Simulation summary

We ran PBEsol ΔSCF on r²SCAN+rVV10 geometries on a surface O atom (bonded to H and Si, and to Hf of the adsorbate; donating an H bond to O; 0.1 Å below the adsorbate-free surface's top heavy atom) beside the adsorbed product of the step O-HfCl3* + H2O2 → O-HfCl2(OOH)* + HCl (earlier: HfCl4 binds at O-H and loses Cl as HCl) on hydroxylated α-cristobalite SiO₂(101) (single silanols, 4.9 OH/nm²) (θ = 0.61 nm⁻²) (remark: its lab check passed, but had no case like this; the product may have lower forms) and found that its O 1s binding energy (referenced to the vacuum level of the adsorbate-free surface, calibrated to one measured line) is 539.33 eV and its oxygen 1s core-electron binding energy shift (ΔCEBE) from the same level in the substrate is 1.39 eV.
We ran harmonic transition-state theory on r²SCAN+rVV10//rev-vdW-DF2 on the ALD surface step MoOF₄* + B* → MoOF₃* + BF* on Mo(110) with 23.2 nm⁻² of preadsorbed B (slab area 1.12 × 10⁻¹⁴ cm² per cell) (remark: the same calculation in rev-vdW-DF2 missed its lab check on clean surfaces' barriers; the barrier may be too high, as the path starts above the reactants' lowest state; the barrier may be too low, as DFT didn't follow the whole path; DFT didn't follow the whole path; may be too fast, as any rise to the separated fragments isn't counted) and found that its log10 of the forward reaction rate per site in s⁻¹ at unit coverages and 200 °C is 4.4, its log10 of the forward reaction rate per site in s⁻¹ at unit coverages and 300 °C is 5.8 and its log10 of the forward reaction rate per site in s⁻¹ at unit coverages and 400 °C is 6.9.
When the reaction N-H* + PH2(tBu) → N-PH(tBu)* + H2 (PH2(tBu) = (tert-butyl)phosphine) on amorphous Si₂N₂O surface terminated with 1.7 NH₂, 3.4 OH and 3.4 NH groups per nm² (1.18 nm² of surface per supercell) is calculated with ωB97M-V//r²SCAN+rVV10 (remark: not checked against measurements; its edge-sharing tetrahedra may be unusually reactive; one patch of a glass that a learned potential made; the gaseous product is hardly bound there; the slab has a lower form), the reaction energy with the products still adsorbed, referenced to the separated reactants is -0.01 eV.
We ran r²SCAN ΔSCF on r²SCAN+rVV10 geometries on a C atom (in C2H5Zn; bonded to 3 H and C) of reacted ZnEt2 (split into C2H5Zn (on W) and C2H5 (on W)) on bare (110)-oriented tungsten surface (θ = 0.88 nm⁻²) (remark: its lab check passed, but had no case like this; other products may be lower; a charge-transfer final state, so the main line may lie higher) and found that its C 1s binding energy (referenced to the Fermi level, calibrated to one measured line) is 284.27 eV.